Simulation summary

* Si(111), with one OH on each top Si atom, reaction O-H* + HfCl4 → O-HfCl3* + HCl (first ligand exchange), periodic surface cell, 1.15 nm²: r2SCAN+rVV10 (remark: this method missed its lab check on barriers; the saddle covers only part of the step) activation barrier (from the adsorbed state) 0.29 eV, transition-state energy (relative to the separated reactants) -0.87 eV, reverse barrier (from an intermediate) 0.36 eV, overall barrier (largest rise from any state to a later one, desorption included) 0.29 eV
* amorphous SiO$_2$ with an areal OH density of 4.1 groups/nm², reaction O-H* + SiH2(NHtBu)2 → O-SiH2(NHtBu)* + tBuNH2 (first ligand exchange), periodic surface cell, 1.45 nm²: ωB97M-V//r2SCAN+rVV10 (remark: r2SCAN+rVV10 missed its lab check on barriers; one patch of a glass that a learned potential made) activation barrier (from the adsorbed state) 0.40 eV, transition-state energy (relative to the separated reactants) -0.86 eV, reverse barrier (from the adsorbed products) 0.64 eV, overall barrier (largest rise from any state to a later one, desorption included) 0.61 eV